LaPtSi2 (010) surface (Cmcm, #63), La-terminated, with Si beneath and, on the other side, Pt-terminated, with 2 Si beneath; DFT (r2SCAN); avg. surface energy γs 1.71 J/m²; average of the principal surface stresses (mean of both faces, tension positive) 1.9 N/m